Calculated properties

## Si(100)-(2×1) with two Cl atoms per dimer, one at each end, surface Si atom (bonded to Cl and 2 Si, and to C of the adsorbate; 1.8 Å below the adsorbate-free surface's top heavy atom) beside reacted EtCOOH (inserted into a surface Si-Si bond), coverage = 0.85/nm2
HSE06 ΔSCF on r²SCAN+rVV10 geometries results
remark: other products may be lower
Si 2p3/2 BE (vs. E_vac of the adsorbate-free surface, one-point calibration to experiment): 106.01 eV
Si 2p3/2 chemical shift referenced to the substrate's own Si 2p3/2 line: 0.94 eV

## (101)-oriented α-cristobalite SiO2 with 4.9 × 10¹⁴ surface OCH3 groups/cm², surface Si atom (bonded to 4 O; 2.3 Å below the surface's top heavy atom; one of 4 alike)
r²SCAN ΔSCF on r²SCAN+rVV10 geometries results
remark: its lab check passed, but had no case like this
vacuum-referenced Si 2p3/2 core-level binding energy calibrated against one experimental peak: 107.43 eV
Si 2p3/2 chemical shift referenced to the substrate's own Si 2p3/2 line: -0.18 eV
initial-state contribution to the substrate-referenced silicon 2p3/2 binding-energy shift: -0.20 eV
final-state relaxation term in BE(Si 2p3/2) − BE(substrate Si 2p3/2): 0.02 eV